First-principles data

Crystal; Case; Theory; Result
fifth transition state in the aqueous cleavage of the Ti-O bond of Ti(OH)3-OTi(OH)3 (a cluster model of TiO2) by two HF; "3 further explicit waters, etchant at 1 mol/L, its parts already together, a path on which the metal first binds the new group; at this point: Ti-O breaks"; ωB97M-V/SMD//B3LYP-D4; "Wiberg bond order (WBO) of the titanium–oxygen bond to the leaving group 0.04; q_IAO(central Ti) 1.46 e; IAO charge on the leaving O -0.77 e"
first intermediate in the aqueous cleavage of the Ti-O bond of Ti(OH)3-OSi(OH)3 (a cluster model of a silicate of Ti) by HF with H3O⁺; "3 further explicit waters, etchant at 1 mol/L, its parts already together, a path on which the metal first binds the new group; at this point: with the bond whole and a new group other than water on the metal"; ωB97M-V/SMD//B3LYP-D4; "Wiberg bond order (WBO) of the titanium–oxygen bond to the leaving group 0.98; q_IAO(central Ti) 1.58 e; IAO charge on the leaving O -0.86 e; Wiberg bond index (WBI) for the new Ti-F bond 0.74"
third transition state in the aqueous cleavage of the Ti-O bond of Ti(OH)3-OTi(OH)3 (a cluster model of TiO2) by HF2⁻ with NH4⁺; "3 further explicit waters, etchant at 1 mol/L, its parts already together, a path on which the metal first binds the new group; at this point: Ti-O breaks"; ωB97M-V/SMD//B3LYP-D4; "Wiberg bond order (WBO) of the titanium–oxygen bond to the leaving group 0.04; q_IAO(central Ti) 1.58 e; IAO charge on the leaving O -0.78 e"
first intermediate in the aqueous cleavage of the Ti-O bond of Ti(OH)3-OSi(OH)3 (a cluster model of a silicate of Ti) by HCl; "3 further explicit waters, etchant at 1 mol/L, its parts already together, a path on which the metal first binds the new group; at this point: with the bond whole and a new group other than water on the metal"; ωB97M-V/SMD//B3LYP-D4; "Wiberg bond order (WBO) of the titanium–oxygen bond to the leaving group 0.78; q_IAO(central Ti) 1.35 e; IAO charge on the leaving O -0.94 e; Wiberg bond index (WBI) for the new Ti-Cl bond 0.67"